DFT results

* hydrogen-occupied oxygen vacancy (one H) in amorphous InGaZnO<sub>4</sub>, averaged over 5 sites with Ga2Zn1 surroundings: HSE06 (remark: a learned potential made the glass; not checked against measurements; in r2SCAN it would probably ionise first at some sites) lowest single-hop barrier from metal-bound H to hydroxyl, charge state +1 1.76 eV
* a-SiO<sub>2</sub> with 4.1 OH/nm², reaction O-H* + (O)2ZrCl2* → (O)3ZrCl* + HCl (later ligand exchange; following O-H* + ZrCl4 → O-ZrCl3* + HCl and then O-H* + O-ZrCl3* → (O)2ZrCl2* + HCl; the grafted Zr is bonded to two O and one OH of the surface), surface cell area 1.45 nm²: r2SCAN+rVV10 (remark: one patch of a glass that a learned potential made) ZPE contribution to the activation energy -0.12 eV, ΔE<sub>ZPE</sub> of the reaction, with the products at infinite separation -0.15 eV